Computed values

| formula | case | method | remark | initial-state O 1s binding-energy shift (relative to its element's mean in the defect-free film) [eV] | initial-state O 1s binding-energy shift (relative to the same atom without the defect) [eV] |
|---|---|---|---|---|---|
| a-InGaZnO4 | O atom (neighbours Ga at 1.85 Å (which has 4 O), In at 2.09 Å (5 O), In at 2.23 Å (5 O); 2.83 Å from the defect) at an O vacancy (charge +2; the missing O was bonded to 3 In and 1 Ga; nearest metals In at 2.2 Å, Ga at 2.2 Å, In at 2.4 Å, In at 2.9 Å and Zn at 3.5 Å) | r2SCAN meta-GGA | not checked against measurements; a learned potential made the glass; without the cell's charged background, about 0.2 eV higher per unit of positive charge; with the core hole its sign may differ | 0.52 | 0.31 |